Calculations on the (211) surface plane of Hg<sub>4</sub>Pt (Im-3m, no. 229) (2 Hg termination above PtHg<sub>2</sub> and, on the other side, PtHg<sub>2</sub> termination above 2 Hg) with r²SCAN yield a mean surface energy of 0.75 J/m² and a mean tensile surface stress averaged over directions of 0.5 N/m.

Calculations on the (101) surface plane of Zr<sub>8</sub>N<sub>5</sub> (P-4m2, no. 115) (2 Zr termination above Zr<sub>2</sub>N<sub>2</sub> and, on the other side, Zr<sub>2</sub>N termination above Zr<sub>2</sub>N<sub>2</sub>) with r²SCAN yield a mean surface energy of 2.21 J/m² and a mean tensile surface stress averaged over directions of 1.6 N/m.

Calculations on the (11-20) surface of Y6NiIn2 (P-62m) (ending in Y over 2 Y and, on the other side, ending in 2 Y over NiIn2) with r²SCAN yield a mean surface energy of 1.02 J/m² and a mean tensile surface stress averaged over directions of 0.9 N/m.

Calculations on the (110) surface of C15 ZrFe2 (Fd-3m) (ending in ZrFe over Fe and, on the other side, ending in Fe over ZrFe) with r²SCAN yield a mean surface energy of 2.48 J/m² and a mean tensile surface stress averaged over directions of 1.5 N/m.

With r²SCAN, we obtain for the (-212) surface of Ge7Si25 (P1) (ending in Ge5Si11 over Ge2Si14 and, on the other side, ending in Ge2Si14 over Ge5Si11) a mean surface energy of 1.55 J/m² and a mean tensile surface stress averaged over directions of 0.4 N/m.

With r²SCAN, we obtain for the (10-10) surface of Co2GaGe2 (P-3m1) (ending in CoGe over CoGe and, on the other side, ending in Ga over CoGe) a mean surface energy of 1.31 J/m² and a mean tensile surface stress averaged over directions of 2.4 N/m.

With r²SCAN, we obtain for the (011) surface plane of AlCuTeSe (I2<sub>1</sub>2<sub>1</sub>2<sub>1</sub>, no. 24) (Te termination above Al and, on the other side, Cu termination above Se) a mean surface energy of 0.43 J/m² and a mean tensile surface stress averaged over directions of 0.0 N/m.

With r²SCAN, we obtain for the (001) surface plane of In<sub>4</sub>CuEu (Cmcm, no. 63) (In termination above In and In and, on the other side, EuCuIn termination above In) a mean surface energy of 0.86 J/m² and a mean tensile surface stress averaged over directions of 0.4 N/m.

With r²SCAN, we obtain for the (001) surface of Ca2Cu3Si (Cm) (ending in Ca over Cu and Cu and, on the other side, ending in Ca over Cu and Si) a mean surface energy of 0.70 J/m² and a mean tensile surface stress averaged over directions of 0.9 N/m.

With r²SCAN, we obtain for the (10-10) surface plane of Ga<sub>3</sub>Co<sub>2</sub> (P-3m1, no. 164) (Ga termination above CoGa and, on the other side, CoGa termination above CoGa) a mean surface energy of 1.45 J/m² and a mean tensile surface stress averaged over directions of 0.9 N/m.

Calculations on the (101) surface of SrMg2PtAu (I4mm) (ending in Mg over Au and, on the other side, ending in Sr over Mg) with r²SCAN yield a mean surface energy of 0.96 J/m² and a mean tensile surface stress averaged over directions of 0.6 N/m.

With r²SCAN, we obtain for the (110) surface plane of Fe<sub>3</sub>Mn<sub>5</sub> (Cmmm, no. 65) (MnFe termination above Fe and, on the other side, Fe termination above Mn) a mean surface energy of 2.16 J/m² and a mean tensile surface stress averaged over directions of 1.0 N/m.